Calculated properties

Ge(110) surface with each topmost Ge atom bonded to one H atom, etch step (*Ge)(*GeH)2Ge• + C2F6(g) → (*Ge)(*GeH)2GeF + CF3(CF2)(g) (the dangling bond taking F from C2F6), in-plane cell area of 1.36 nm²; r2SCAN+rVV10 (remark: its k-points omit Γ, so the gap may be too wide); lowest unoccupied eigenvalue of the reacted slab, referenced to the vacuum level, with no gas-phase products present: -3.05 eV